Within GGA-PBEsol, GePbCSn (Pmm2) is found to have a volumetric mass density of 7.395 g/cm^3, a mean NN distance of 2.348 Å, a unit-cell parameter a of 3.571 Å, a b lattice parameter of 4.245 Å, a lattice parameter c of 6.082 Å and a mean distance between the lead site and the 2 closest atoms of 2.389 Å. ScSnGeSbSe₅ (P3m1) (-2% biaxial strain parallel to (0001)) was studied in r²SCAN (remark: doubtful: it includes the strain energy of another functional's geometry), where its strain-induced change in total energy equals -1.976 meV per atom. ordered MnSe₀.₅Te₀.₅ (P3m1) was studied in MACE-MPA-0 (machine-learned potential) (remark: not the ground state), where its cell volume per atom equals 29.6 Å^3/atom. PbSn₄SeTe₄ (I4/mmm) (+2% biaxial strain parallel to (001)) was studied in DFT-LDA, where its calculated VBM–CBM gap equals 0.00 eV. cubic gallium antimonide was studied in DFT-LDA (remark: doubtful: so small a gap may close between the k-points), where its calculated VBM–CBM gap equals 0.08 eV. Experimentally, GaSb (F-43m) has a band gap of 0.67 eV (direct). ordered PbS₀.₅Se₀.₅ (P4/mmm) (+1% axial strain in the [001] direction) was studied in TPSS, where its wavenumber of the lowest-lying optical phonon at the Brillouin zone centre (negative if imaginary) equals -29.71 1/cm. MgSnN2 (P3m1) was studied in LAK (remark: doubtful: the gap is so narrow that the bands may be inverted), where its effective mass of electrons equals 0.09 m0. Within HSE06@PBE, Bi₃Te₂Se (P3m1) (remark: doubtful: the gap is so narrow that the bands may be crossed or inverted) is found to have a calculated VBM–CBM gap of 0.05 eV. Zr₂TiN₃ (zirconium titanium nitride) (P2₁/m) (+2% biaxial strain parallel to (010)) was studied in GGA-PBEsol, where its cell volume per atom equals 11.3 Å^3/atom. Within GGA-PBEsol, Si4C3Ge (Cm) (-4.5% uniaxial strain along [100], other dimensions held) (remark: doubtful) is found to have a strain-induced change in total energy of 28.96 meV per atom. Within GGA-PBE, ZrNbC₂ (zirconium niobium carbide) (R3̄m) (lattice fixed to that of TiNbC₂) is found to have a DOS within ~0.2 eV of E_F of 0.279 states/eV per atom and a Fermi-surface average of v_F of 6.811 10⁵ m/s. Within GGA-PBEsol, Nb2O5 (Pmmn) (remark: doubtful: it includes the strain energy of another functional's geometry) is found to have an energy difference ΔE with respect to the I4/mmm phase of -131.1 meV per atom. Within r²SCAN, TiGeSi (Fdd2) is found to have a DOS within ~0.2 eV of E_F of 0.337 states/eV per atom. intermetallic MoNi₂Cu (P6̄m2) was studied in GGA-PBE, where its volumetric mass density equals 9.103 g/cm^3, its mean NN distance equals 2.557 Å, its unit-cell parameter a equals 2.662 Å, its lattice parameter c equals 8.231 Å and its mean distance between the molybdenum site and the 12 closest atoms equals 2.626 Å. A nanosheet of ZrSnSe₄ (zirconium tin selenide) was studied in HSE, where its workfunction equals 6.31 eV. Within r2SCAN+D3(BJ), BrF3 (Cmc21) (+3% uniaxial strain along [001], other dimensions held) is found to have a harmonic mean of the directional hole effective masses of 1.968 m0, a strain-induced change in total energy of 0.452 meV per atom and a uniaxial tensile stress (negative in compression) of 1.039 GPa.